{"formula": "Sn5GaNa", "sg": "C2", "xc": "r²SCAN", "total magnetic moment per atom [μB per atom]": 0.00}